Simulation summary

Compound, Symmetry, Case, Functional, Density of states at the Fermi level [states/(eV atom)]
platinum, "Fm-3m, #225", "isolated [111] wire in vacuum, 1.25 nm in diameter,, 55 atoms/cell", GGA-PBEsol, 2.03